{"formula": "shorted capacitor of tetragonal (P42/nmc) HfO2 (100) between O-ended RuO2(100) electrodes", "case": "8 cation planes thick, clamped to the polar phase's lattice, pseudocubic indices, fourfold axis in the plane along the polar phase's long axis, rutile RuO2 strained to fit the film, abrupt single-domain model", "xc": "r2SCAN+rVV10", "remark": "the same calculation in HSE06 missed its lab check; the film's middle turned polar; an electrode reconstructed", "two-interface average electron barrier Φe [eV]": 3.12, "(Φp,top + Φp,bottom)/2 [eV]": 1.85}
{"formula": "a shorted capacitor of wurtzite Al0.67Sc0.33N (0001) between Mo(110) electrodes", "case": "8 cation planes thick, ordered alloy with zigzag chains of the rarer cation, bcc Mo strained to fit the film, abrupt single-domain model, with Nb in place of the metal of the electrode's first plane at its top interface, polarized away from the top interface", "xc": "TASK on r2SCAN+rVV10 geometries", "remark": "the same calculation in HSE06 missed its lab check", "n-type SBH (polarization away from the interface) [eV]": 0.95, "electron injection barrier at the electrode to which the polarization points [eV]": 1.81, "p-type SBH (polarization away from the interface) [eV]": 3.06, "hole SBH at the interface on the head side of the polarization vector [eV]": 2.20}
{"formula": "short-circuited Ir/o-Hf₀.₅Zr₀.₅O₂/Ir heterostructure (polar Pca2_1 phase, all layers (111)-oriented)", "case": "6 cation planes thick, ordered alloy, fcc Ir strained to fit the film, abrupt single-domain model, polarization counted from cubic fluorite, with 1 O removed for each outermost cation at its top interface, polarized away from the top interface", "xc": "TASK on r2SCAN+rVV10 geometries", "remark": "the same calculation in HSE06 missed its lab check", "n-type SBH (polarization away from the interface) [eV]": 1.93, "electron injection barrier at the electrode to which the polarization points [eV]": 2.61, "p-type SBH (polarization away from the interface) [eV]": 3.38, "hole SBH at the interface on the head side of the polarization vector [eV]": 2.70}
{"formula": "ferroelectric Pca2_1 Hf₀.₅Zr₀.₅O₂(001) film sandwiched between Ti-terminated TiN(111) electrodes under short-circuit conditions", "case": "film 8 cation planes thick, ordered alloy, rock-salt TiN strained in-plane to the film, abrupt one-domain model, polarization measured against cubic fluorite, W-for-metal substitution in the electrode's first plane at the top interface, polarization toward the top interface", "xc": "spin-polarized r2SCAN+rVV10 on geometries relaxed without spin", "remark": "the same calculation in HSE06 missed its lab check", "n-type SBH (polarization away from the interface) [eV]": 0.94, "electron injection barrier at the electrode to which the polarization points [eV]": 1.60, "p-type SBH (polarization away from the interface) [eV]": 3.67, "hole SBH at the interface on the head side of the polarization vector [eV]": 3.01}
{"formula": "ferroelectric Pca2_1 ZrO₂(001) film sandwiched between Ti-terminated TiN(111) electrodes under short-circuit conditions", "case": "8 cation planes thick, rock-salt TiN strained to fit the film, abrupt single-domain model, polarization counted from cubic fluorite, with 1/2 F added for each outermost cation at its top interface, polarized toward the top interface", "xc": "TASK on r2SCAN+rVV10 geometries", "remark": "the same calculation in HSE06 missed its lab check", "n-type SBH (polarization away from the interface) [eV]": 1.05, "electron injection barrier at the electrode to which the polarization points [eV]": 1.04, "p-type SBH (polarization away from the interface) [eV]": 4.10, "hole SBH at the interface on the head side of the polarization vector [eV]": 4.11}
{"formula": "parallel-plate capacitor of wurtzite-type Al₀.₈₆Sc₀.₁₄N(0001) with both Al(111) plates grounded", "case": "single-domain ordered-alloy slab with 8 cation planes, minority cations forming zigzag chains, fcc aluminum strained to fit the slab, atomically abrupt interfaces", "xc": "HSE06 band edges on the r2SCAN+rVV10 line-up", "remark": "this method missed its lab check; an electrode reconstructed", "n-type SBH (polarization away from the interface) [eV]": 1.64, "electron injection barrier at the electrode to which the polarization points [eV]": 1.89, "p-type SBH (polarization away from the interface) [eV]": 3.24, "hole SBH at the interface on the head side of the polarization vector [eV]": 2.98}
{"formula": "(111)-oriented polar orthorhombic ZrO₂ (space group Pca2_1) between short-circuited (0001)-oriented ruthenium electrodes", "case": "6 cation planes thick, hcp Ru strained to fit the film, abrupt single-domain model, polarization counted from cubic fluorite, with 1 O removed for each outermost cation at its top interface, polarized toward the top interface", "xc": "PBEsol with a finer k-mesh on r2SCAN+rVV10 geometries", "remark": "the same calculation in HSE06 missed its lab check", "n-type SBH (polarization away from the interface) [eV]": 1.28, "electron injection barrier at the electrode to which the polarization points [eV]": 1.01, "p-type SBH (polarization away from the interface) [eV]": 2.52, "hole SBH at the interface on the head side of the polarization vector [eV]": 2.79}
{"formula": "short-circuited Pt/o-Hf₀.₅Zr₀.₅O₂/Pt heterostructure (polar Pca2_1 phase, all layers (111)-oriented)", "case": "6 cation planes thick, ordered alloy, fcc Pt strained to fit the film, abrupt single-domain model, polarization counted from cubic fluorite, with 1/2 N added for each outermost cation at its top interface, polarized away from the top interface", "xc": "PBEsol on r2SCAN+rVV10 geometries", "remark": "the same calculation in HSE06 missed its lab check; an electrode reconstructed", "n-type SBH (polarization away from the interface) [eV]": 2.51, "electron injection barrier at the electrode to which the polarization points [eV]": 2.11, "p-type SBH (polarization away from the interface) [eV]": 1.47, "hole SBH at the interface on the head side of the polarization vector [eV]": 1.87}